Calculated properties

When LuAgS2 (C2) is calculated with r2SCAN, the Lu-site bond length averaged over the 6 nearest neighbours is 2.687 angstrom.

When Lu4PAsBi2 (P2/m) is calculated with r2SCAN, the Lu-site bond length averaged over the 6 nearest neighbours is 2.949 angstrom.

We ran r2SCAN on LuAlTa2O8 (P2/m) and found that its Lu-site bond length averaged over the 6 nearest neighbours is 2.181 angstrom.

We ran HSE06 on Li2LuBiTe4 (P2/m) and found that its Lu-site bond length averaged over the 6 nearest neighbours is 3.050 angstrom.